Computed values

| formula | space group | method | remark | hole effective mass mh* harmonically averaged over directions [m_0] |
|---|---|---|---|---|
| ScYN2 | No. 160 | revPBE | doubtful | 1.651 |
| TiSiC2 | No. 115 | r2SCAN | - | 1.225 |